DFT results

cubic GaCaH5 (F-43m) was studied in LDA, where its hole mass (harmonic mean over directions) equals 0.551 m_e.

rhombohedral FeCsF6 (R-3m) was studied in r²SCAN, where its hole mass (harmonic mean over directions) equals 5.377 m_e and its largest spin moment on one atom equals 2.410 μB.

Within mBJ, rhombohedral PbSnAlLiO6 (R3) (remark: doubtful) is found to have a hole mass (harmonic mean over directions) of 2.741 m_e.

tetragonal CaKP (P4/nmm) was studied in r²SCAN (remark: doubtful), where its hole mass (harmonic mean over directions) equals 0.748 m_e.

Within LDA, trigonal SrP2O6 (P-31m) (remark: doubtful) is found to have a hole mass (harmonic mean over directions) of 5.891 m_e.

Within GGA-PBEsol, La3YSc4S12 (Pm) is found to have a hole mass (harmonic mean over directions) of 0.447 m_e, a shear modulus (Hill average) of 36.67 GPa, a Young's modulus (Hill average) of 95.35 GPa, a Poisson's ratio (Hill average) of 0.300 and a longitudinal speed of sound in a polycrystal of 5.588 km/s.

Within HSE, Ba2SnPbO6 (C2/m) (remark: doubtful) is found to have a hole mass (harmonic mean over directions) of 0.619 m_e.

hexagonal YHCl2 (P63/mmc) was studied in LDA+U+SOC, where its hole mass (harmonic mean over directions) equals 1.359 m_e.

rhombohedral LuKTe2 (R-3m) was studied in LMBJ, where its hole mass (harmonic mean over directions) equals 0.411 m_e.

cubic InPtZrLi (F-43m) was studied in GGA-PBEsol, where its hole mass (harmonic mean over directions) equals 0.742 m_e, its shear modulus (Hill average) equals 69.91 GPa, its Young's modulus (Hill average) equals 178.7 GPa, its elastic constant C11 equals 189.0 GPa and its elastic constant C12 equals 106.5 GPa.

Within r²SCAN, Ba4P2FBr (P2/m) (remark: doubtful) is found to have a hole mass (harmonic mean over directions) of 2.208 m_e.

Within GGA-PBEsol, tetragonal SnAgNaMgS4 (I-4) (remark: doubtful) is found to have a hole mass (harmonic mean over directions) of 0.754 m_e.